* bare AlN(10-10), band of the rock of CH3 bonded to N (the 4th highest in wavenumber of 4 such; one mode per cell) at the reacting site after the step SiMe3(NMe2) → SiMe3* + NMe2*, cell area 0.9 nm²: r²SCAN+rVV10 (remark: not checked against measurements; the product may have lower forms) infrared intensity (per cell, field normal to the surface) 0.0 km/mol
* clean Si0.75Ge0.25(001)-2×1, band of the Ge-H stretch of GeH3 bonded to Si (one mode per cell) at the reacting site after the step GeH4(g) → GeH3* + H* (at the two atoms of one dimer (bare Si and bare Si)), 2.4 nm² cell: GGA-PBEsol (remark: not checked against measurements; the product may have lower forms) infrared intensity (per cell, field normal to the surface) 18 km/mol
* GaAs(100)-(2×2), ending in As dimers with one H each, band of the bend of AsH bonded to As and two Ga (the higher in wavenumber of 2 such; 4 modes per cell), cell area 1.3 nm²: GGA-PBEsol (remark: not checked against measurements; rough, from few k-points) infrared intensity (per cell, summed over both in-plane directions) 410 km/mol
* (001) face of silicon (2×1 structure, rest of the surface covered with H), band of the scissor of NH2 bonded to Ge (one mode per cell) at the reacting site after the step NH3(g) → NH2* + H* (at the two atoms of one dimer (bare Ge and bare Ge)), cell area 2.4 nm²: rev-vdW-DF2 (remark: not checked against measurements; the product may have lower forms) infrared intensity (per cell, field normal to the surface) 2.2 km/mol
* low-cristobalite SiO2(101) (single-silanol coverage: 4.9 nm⁻²), band of the antisymmetric Mo-Cl stretch of Cl bonded to Mo (the higher in wavenumber of 2 such; one mode per cell) at the reacting site before the step O-MoCl4* + NH3 → O-MoCl3(NH2)* + HCl (earlier: MoCl5 binds at O-H and loses Cl as HCl), cell area 1.6 nm²: rev-vdW-DF2 (remark: not checked against measurements) infrared intensity (per cell, field normal to the surface) 0.3 km/mol
* (0001) surface of β-Si3N4 bearing 6.0 NH2 and 6.0 NH per square nanometer, band of the rock of CH3 bonded to N (mixed with the antisymmetric deformation of CH3 bonded to N; the highest in wavenumber of 4 such; one mode per cell) at the reacting site after the step N-H* + SiMe2(NMe2)2 → N-SiMe2(NMe2)* + HNMe2, cell area 1.5 nm²: GGA-PBEsol (remark: not checked against measurements; the product may have lower forms; rough, from few k-points) infrared intensity (per cell, summed over both in-plane directions) 50 km/mol
* hydroxylated α-Al2O3(0001) (15.3 bridging OH/nm²), band of the bend of OH bonded to two Al (the lower in wavenumber of 2 such; 2 modes per cell) at the reacting site before the step O-H* + SiH2Cl2 → O-SiH2Cl* + HCl, cell area 1.4 nm²: rev-vdW-DF2 (remark: not checked against measurements; less sure, as it couples to atoms that were held) infrared intensity (per cell, field normal to the surface) 8.2 km/mol
* (-111) facet of monoclinic ZrO2 hydroxylated to 4.5 bridging OH sites per nm², band of the bend of OH bonded to Hf and Zr (the highest in wavenumber of 3 such; one mode per cell) at the reacting site after the step O-H* + HfCl4 → O-HfCl3* + HCl, cell area 1.3 nm²: GGA-PBEsol (remark: not checked against measurements; the product may have lower forms; rough, from few k-points) infrared intensity (per cell, summed over both in-plane directions) 85 km/mol